compound & space group & case & method & remark & result \\
\hline
antimony selenide & - & two-dimensional structure & DFT-LDA & - & E_vac − E_CBM 4.43 eV \\
Mg₆CdZnO₈ & P4/mmm & point defect Cd_Mg⁰ (site 2 of 3), 32-atom cell, from the pure elements & DFT-LDA & doubtful: it includes the strain energy of another functional's geometry & defect formation energy 3.83 eV \\
cobalt & - & film, in (0001) orientation,, about 8 Å thick, with Ni for the outermost Co & GGA-PBEsol & - & near-Fermi-level density of states (DOS, window half-width ≈ 0.2 eV) 1.106 states/eV per atom; spin polarization around the Fermi energy -70.70 %; max. atomic spin moment ms 1.630 Bohr magnetons \\
HfTaNbC3 & I4mm & Mo substituting for Nb, 1 in 5 & PET-OMAD-S (machine-learned potential) & - & substitution energy 1.57 eV \\
WMoO₆ & P4cc & - & GGA-PBE & - & calculated maximum bandgap in the neighbourhood of the Fermi energy 0.718 eV; calculated E_LUMO − E_HOMO 0.718 eV \\
Sn₂ZnO₃ & P2₁/m & two-dimensional structure, 2 layers & r2SCAN+D3(BJ) & - & E_vac − E_CBM 3.19 eV \\
monoclinic hafnium oxide & P2₁/c & (001) face, 10.5 Å film & r²SCAN & doubtful: it includes the strain energy of another functional's geometry & specific surface energy 1.74 J/m^2 \\
ScAlP2 & P3m1 & (11-20) surface, 8.0 Å film & GGA-PBEsol & - & nearest-neighbor distance averaged over all atoms 2.377 Å; geometric slab thickness excluding atomic radii 6.511 Å; minimum interatomic distance 2.303 Å \\
zinc-blende SiGe & - & - & GLLB-SC & - & calculated direct band gap 1.934 eV \\
Te & Pm-3m & (001) surface, 12.8 Å film & GGA-PBE & - & specific surface energy 0.14 J/m^2 \\
K2PtC2 & - & (11-20) film, about 10 Å thick (on the ordered crystal's own axes), with Na for the outermost K & HSE06@PBE & - & E_vac − E_CBM 2.69 eV \\
Ga₄AsP₃ & P4̄3m & - & PET-OMAD-S (machine-learned potential) & - & average volume per atom 20.7 Å3/atom \\